Computed values

NiCoV4O12 (P1, No. 1) by r2SCAN+U shifted to the HSE06 gap => refractive index extrapolated to infinite wavelength 2.16, optical permittivity ε_opt 4.66, optical constant n at 589 nm 2.27, long-wavelength birefringence 0.150, birefringence at 589 nm 0.169, Abbe number V_d 14
YCrWO6 (P-31c, No. 163) by r2SCAN+U => average Bader volume per Y atom 12.8 Å^3, average Bader volume per Cr atom 7.6 Å^3, average Bader volume per W atom 8.4 Å^3, average Bader volume per O atom 13.4 Å^3
V4Cr2Al3C3 (C2/c) by DFT (r2SCAN) (remark: metallic, and in good metals electrons carry most of the heat) => ratio of bulk to shear moduli (K/G) 1.19, longitudinal acoustic velocity 8.33 km s⁻¹, transverse sound velocity 5.24 km s⁻¹, v_m 5.77 km s⁻¹, Debye temperature T_D 758 K, minimum lattice thermal conductivity 2.0 W m-1 K-1
Ag6Zn6Sn (Immm, No. 71) by DFT (r2SCAN) => plasma frequency ω_p 4.81 eV, √⟨v_F²⟩ 7.60 ×10⁵ m/s, resistivity–mean free path product (ρλ) 17.0 ×10⁻¹⁶ Ω m², ω_p,min 4.49 eV, Drude plasma energy (maximum over directions) 5.01 eV, ρλ product along the best axis 15.6 ×10⁻¹⁶ Ω m²
C14H8N2O4 (Pc, No. 7) by r2SCAN+rVV10 => ratio of bulk to shear moduli (K/G) 3.26, longitudinal acoustic velocity 3.41 km s⁻¹, transverse sound velocity 1.59 km s⁻¹, v_m 1.79 km s⁻¹, Debye temperature T_D 249 K, minimum lattice thermal conductivity 0.80 W m-1 K-1
C12H18N4 (P2_1/c, No. 14) by r2SCAN+rVV10 => hole effective mass along the c axis 4.3 m_0, b-axis hole effective mass 7.0 m_0
C3H7MnNO6 (Pna21) by r2SCAN+U+rVV10 shifted to the HSE06 gap => direct absorption onset at α = 1 μm⁻¹ 5.00 eV, calculated absorption onset energy minus bandgap 0.08 eV, direct absorption onset at α = 10 μm⁻¹ 6.63 eV, α at 589 nm (direct transitions only) 0.00 per μm, ideal PCE at 0.5 μm absorber thickness (direct transitions only) 0.0 %
Fe2Ni9Rh (P4/mmm) by DFT (r2SCAN) => unscreened plasma energy of the conduction electrons 5.91 eV, lowest unscreened intraband plasma energy over electric-field directions 5.72 eV, Q_LSP (−ε′/ε″) at 633 nm 0.40, α_s (opaque sample) 30 %, visible light transmission (VLT) through a 10 nm film 15 %, bandwidth of hyperbolic dispersion 0.00 eV
Na2AlRh2O6 (C2/m, No. 12) by DFT (r2SCAN) => largest sphere-integrated spin magnetic moment 0.32 μ_B
Fe2MnGa (F-43m) by DFT (r2SCAN) => Fermi-level density of states 0.37 per eV per atom
SrAu (Pnma, No. 62) by DFT (r2SCAN) => unscreened plasma energy of the conduction electrons 3.55 eV, lowest unscreened intraband plasma energy over electric-field directions 3.05 eV, lowest plasmon frequency 7.52 eV, Q_LSP (−ε′/ε″) at 633 nm 0.93, α_s (opaque sample) 41 %, visible light transmission (VLT) through a 10 nm film 56 %
Zr2NiSi3 (Fmmm, No. 69) by DFT (r2SCAN) => G 98.0 GPa, E 243 GPa, Poisson's ratio σ 0.24, theoretical density 5.69 g cm⁻³, B 152 GPa, Ranganathan–Ostoja-Starzewski anisotropy index 0.12
RbPbGaF6 (P312, No. 149) by DFT (r2SCAN) => ab-plane effective electron mass 1.5 m_0, electron effective mass along the c axis 0.82 m_0
EuTa6O16 (Amm2, No. 38) by DFT (r2SCAN) => formation energy -3.16 eV atom⁻¹
NaCrP2O7 (P2_1/c, No. 14) by r2SCAN+U => calculated band gap E_g 3.58 eV
ScTaO4 (C2/c, No. 15) by DFT (r2SCAN) => G 69.3 GPa, E 183 GPa, Poisson's ratio σ 0.32, theoretical density 7.29 g cm⁻³, B 163 GPa, Ranganathan–Ostoja-Starzewski anisotropy index 1.4
Rb(H2SeO3)(HSeO3) (P2_12_12_1, No. 19) by DFT (r2SCAN) => elastic constant C44 13.8 GPa, elastic constant C55 12.0 GPa, elastic constant C66 10.8 GPa
Ba7Se5S (Cmcm, No. 63) by r2SCAN+rVV10 => Ba 5p electron count per atom (filled states) 6.0, centroid of the occupied Ba 5p PDOS (E_F = 0) -14.69 eV, Se 4p electron count per atom (filled states) 5.4, centroid of the occupied Se 4p PDOS (E_F = 0) -3.64 eV, S 3p electron count per atom (filled states) 5.4, centroid of the occupied S 3p PDOS (E_F = 0) -3.89 eV
SbSAt (Pnma) by r2SCAN+rVV10 => mean Bader charge on antimony atoms 1.12 e, mean Bader charge on sulfur atoms -0.82 e, mean Bader charge on astatine atoms -0.30 e
Sr5Rh19P12 (P-62m, No. 189) by DFT (r2SCAN) => average Bader volume per Sr atom 15.5 Å^3, average Bader volume per Rh atom 16.1 Å^3, average Bader volume per P atom 14.5 Å^3
Ca2Ag3USe6 (C2/m) by hybrid DFT (HSE06) => calculated E_g^dir 1.61 eV
AgCoF4 (C2/m, No. 12) by r2SCAN+U => V_zz at the Ag nucleus 7.24 ×10²¹ V/m², asymmetry parameter of the electric field gradient at Ag 0.31, V_zz at the Co nucleus 18.6 ×10²¹ V/m², asymmetry parameter of the electric field gradient at Co 0.08, Co quadrupolar coupling magnitude 189 MHz, max. NQR freq. (Co) 40.4 MHz
Ti3ZnAl (Cmcm, No. 63) by DFT (r2SCAN) => Al quadrupolar coupling magnitude 10.8 MHz, max. NQR freq. (Al) 3.24 MHz
Ca3FeRhO6 (R-3c, No. 167) by r2SCAN+U => total magnetic moment per atom 0.00 Bohr magnetons per atom